DFT results

compound & symmetry & system & functional & calculated bandgap [eV] \\
\hline
C$_{2}$N$_{2}$Se & #64 & - & mTASK & 5.03 \\
ZrPt$_{6}$Ag & #123 & +2.4% equibiaxial strain in (001) & N12-SX & 0.00 \\
ordered AuTe0.25Se0.25S1.5 & P1, #1 & - & DFT-HSE06 & 1.71 \\
Ag$_{2}$Bi$_{2}$ZrO$_{4}$Se$_{2}$ & #139 & +1.5% equibiaxial strain in (001) & DFT-HSE06 & 1.26 \\
NbMnNiAl & F-43m & - & DFT-HSE06 & 0.00 \\
NaCuSe & Cmme & +1% biaxial strain in the (001) plane & AM05 & 1.74 \\
CrFeSi2 & Fm-3m & - & DFT (LDA) & 0.00 \\
Ge$_{10}$SiC & #8 & P = 1 GPa & GFN1-xTB (tight binding) & 0.00 \\
SrAlBr$_{6}$ & #225 & - & HSEsol & 0.00 \\
Zr$_{3}$Pt$_{2}$NiGe$_{3}$ & #156 & +0.5% equibiaxial strain in (11$\bar{2}$0) & DFT-HSE06 & 1.11 \\
Hg$_{6}$S$_{5}$Te & #5 & - & LAK & 0.00 \\
Pb$_{3}$As$_{2}$O$_{8}$ & #12 & fixed Pb$_{3}$P$_{2}$O$_{8}$ cell & DFT-HSE06 & 4.46 \\
KErS$_{2}$ & #194 & - & DFT-HSE06 & 3.22 \\
BaTa$_{7}$O$_{9}$ & #123 & - & HSEsol & 0.00 \\
SnAu$_{2}$Br$_{8}$ & #2 & - & PBEsol+D3(BJ) & 0.00 \\
Pb3Te2Br2 & C2/m & - & DFT-HSE06 & 1.56 \\